| formula | symmetry | case | method | result |
|---|---|---|---|---|
| In0.5Ga0.5Se | P-6m2 | random alloy | HSE | theoretical energy gap 1.44 eV |
| defect chalcopyrite Ga2ZnSe4 (102) surface | I-4 | top layer ZnGa2Se3, then Se, from the bulk band edges | r²SCAN | ionization potential 6.27 eV |
| Ir3MgSi7 | R-3c | neutral magnesium vacancy defect, Mg-rich growth conditions | r²SCAN | E_f 2.48 eV |
| V2Cu3O8 (001) surface | P21/c | top layer O (out of VO), then O, V (out of VO) and Cu | r²SCAN | μ_loc (topmost Cu atoms) 0.62 μB |